formula; symmetry; method; incompressibility [GPa]
CsLiS; P-6m2; MACE-MPA-0 (machine-learned potential); 25